## m-HfO$_{2}$, Nb$_{Hf}$–S$_{O}$ complex, global-minimum configuration found for each charge state
HSE06 results
remark: the supercell may bias an open shell's anisotropy; not checked against measurements
transition level above the valence band top at a hydrostatic volume change of -1.5% (0/-1): 4.323 eV
transition level above the valence band top at a hydrostatic volume change of +1.5% (0/-1): 4.240 eV
transition level above the valence band top at -2% biaxial strain in the (001) plane (0/-1): 4.432 eV
transition level above the valence band top at +2% biaxial strain in the (001) plane (0/-1): 4.161 eV
transition level above the valence band top at -1% strain under uniaxial stress along [100] (0/-1): 4.323 eV
transition level above the valence band top at +1% strain under uniaxial stress along [100] (0/-1): 4.223 eV

## C (Fd-3m), Ge on C's site next to N on C's site, in its lowest form at each charge
HSE06 results
transition level above the valence band top at a hydrostatic volume change of -1.5% (+1/0): 3.748 eV
transition level above the valence band top at a hydrostatic volume change of +1.5% (+1/0): 3.583 eV
transition level above the valence band top at -2% biaxial strain in the (001) plane in the most favourable orientation (+1/0): 3.484 eV
transition level above the valence band top at +2% biaxial strain in the (001) plane in the most favourable orientation (+1/0): 3.107 eV
transition level above the valence band top at -1% strain under uniaxial stress along [110] in the most favourable orientation (+1/0): 3.605 eV
transition level above the valence band top at +1% strain under uniaxial stress along [110] in the most favourable orientation (+1/0): 3.447 eV

## monoclinic ZrO$_{2}$ (P2$_{1}$/c), F$_{O}$–Nb$_{Zr}$ complex, global-minimum configuration found for each charge state
HSE06 results
remark: the supercell may bias an open shell's anisotropy; not checked against measurements
transition level above the valence band top at a hydrostatic volume change of -1.5% (+1/0): 4.191 eV
transition level above the valence band top at a hydrostatic volume change of +1.5% (+1/0): 4.085 eV
transition level above the valence band top at -2% biaxial strain in the (001) plane (+1/0): 4.252 eV
transition level above the valence band top at +2% biaxial strain in the (001) plane (+1/0): 4.049 eV
transition level above the valence band top at -1% strain under uniaxial stress along [100] (+1/0): 4.173 eV
transition level above the valence band top at +1% strain under uniaxial stress along [100] (+1/0): 4.084 eV

## alpha-quartz SiO$_{2}$, Zr$_{Si}$–H$_{i}$ complex, global-minimum configuration found for each charge state
HSE06 results
remark: not checked against measurements
transition level above the valence band top at a hydrostatic volume change of -1.5% (+1/-1): 4.895 eV
transition level above the valence band top at a hydrostatic volume change of +1.5% (+1/-1): 4.862 eV
transition level above the valence band top at -2% biaxial strain in the (001) plane (+1/-1): 4.913 eV
transition level above the valence band top at +2% biaxial strain in the (001) plane (+1/-1): 4.856 eV
transition level above the valence band top at -1% strain under uniaxial stress along [100] in the most favourable orientation (+1/-1): 4.892 eV
transition level above the valence band top at +1% strain under uniaxial stress along [100] in the most favourable orientation (+1/-1): 4.865 eV

## HfZrO4 (Pc), Al on Zr's site next to F on O's site, an ordered alloy, in its lowest form at each charge
HSE06 results
remark: the supercell may bias an open shell's anisotropy; not checked against measurements
transition level above the valence band top at a hydrostatic volume change of -1.5% (0/-1): 5.455 eV
transition level above the valence band top at a hydrostatic volume change of +1.5% (0/-1): 5.382 eV
transition level above the valence band top at -2% biaxial strain in the (001) plane (0/-1): 5.440 eV
transition level above the valence band top at +2% biaxial strain in the (001) plane (0/-1): 5.419 eV
transition level above the valence band top at -1% strain under uniaxial stress along [100] (0/-1): 5.376 eV
transition level above the valence band top at +1% strain under uniaxial stress along [100] (0/-1): 5.455 eV

## HfSiO4 (I41/amd), B on Si's site next to P on Si's site, in its lowest form at each charge
HSE06 results
remark: the supercell may bias an open shell's anisotropy; not checked against measurements
transition level above the valence band top at a hydrostatic volume change of -1.5% (+1/0): 0.916 eV
transition level above the valence band top at a hydrostatic volume change of +1.5% (+1/0): 0.971 eV
transition level above the valence band top at -2% biaxial strain in the (001) plane (+1/0): 0.855 eV
transition level above the valence band top at +2% biaxial strain in the (001) plane (+1/0): 1.017 eV
transition level above the valence band top at -1% strain under uniaxial stress along [100] in the most favourable orientation (+1/0): 0.954 eV
transition level above the valence band top at +1% strain under uniaxial stress along [100] in the most favourable orientation (+1/0): 0.994 eV

## cubic GaAs, N$_{As}$–V$_{Ga}$ complex, global-minimum configuration found for each charge state
HSE06 results
transition level above the valence band top at a hydrostatic volume change of -1.5% (-2/-3): 0.674 eV
transition level above the valence band top at a hydrostatic volume change of +1.5% (-2/-3): 0.686 eV
transition level above the valence band top at +2% biaxial strain in the (001) plane in the most favourable orientation (-2/-3): 0.589 eV
transition level above the valence band top at -1% strain under uniaxial stress along [110] in the most favourable orientation (-2/-3): 0.653 eV
transition level above the valence band top at +1% strain under uniaxial stress along [110] in the most favourable orientation (-2/-3): 0.661 eV

## wurtzite GaN, Ca$_{Ga}$–Ca$_{Ga}$ complex, global-minimum configuration found for each charge state
HSE06 results
remark: the pair may not be bound; not checked against measurements
transition level above the valence band top at a hydrostatic volume change of -1.5% (-1/-2): 1.282 eV
transition level above the valence band top at a hydrostatic volume change of +1.5% (-1/-2): 1.263 eV
transition level above the valence band top at -2% biaxial strain in the (001) plane (-1/-2): 1.223 eV
transition level above the valence band top at +2% biaxial strain in the (001) plane (-1/-2): 1.195 eV
transition level above the valence band top at -1% strain under uniaxial stress along [100] in the most favourable orientation (-1/-2): 1.229 eV
transition level above the valence band top at +1% strain under uniaxial stress along [100] in the most favourable orientation (-1/-2): 1.247 eV